1. dimer-reconstructed Si(100)-(2×1) surface with each dimer atom capped by one H, etch step (*Ge)(*Si)(*SiH)SiF + HF(g) → (*Si)(*SiH)SiF2 + *GeH (HF breaking the Si-Ge back bond; Ge in place of one of the site's Si neighbours), 1.18 nm² cell: RPBE//r²SCAN+rVV10 (remark: r2SCAN+rVV10 missed its lab check on barriers) intrinsic barrier from the adsorbed state 1.53 eV, saddle-point energy relative to the separated reactants 1.46 eV, transition-state energy relative to the final state, E_TS − E_FS 1.65 eV